First-principles data

Na2TlBiBr6 [R3] by DFT (r2SCAN) => formation energy -1.36 eV/atom
V<sub>6</sub>CO<sub>2</sub> [#162] by DFT (r2SCAN) => formation energy -1.14 eV/atom
silver magnesium gallium telluride (AgMg<sub>2</sub>GaTe<sub>4</sub>) [#121] by PET-OMat-S (machine-learned potential) => formation energy -0.58 eV/atom
Mg<sub>3</sub>Cu<sub>2</sub> intermetallic [#164] by PET-MAD-S 1.6 (machine-learned potential) => formation energy 0.00 eV/atom
Ga<sub>3</sub>Al<sub>5</sub> intermetallic [#65] by TM (remark: doubtful: the cell isn't fully relaxed) => formation energy 0.01 eV/atom
Sr2ZnCd3Ga2Si2 [C2] by r²SCAN+SOC (remark: doubtful: it includes the strain energy of another functional's geometry) => formation energy -0.36 eV/atom
TaAuNi2 [I4/mmm] by hybrid DFT (HSE06) => formation energy -0.13 eV/atom
yttrium silver selenide (YAgSe<sub>2</sub>) [#113] by SCAN+rVV10 => formation energy -1.40 eV/atom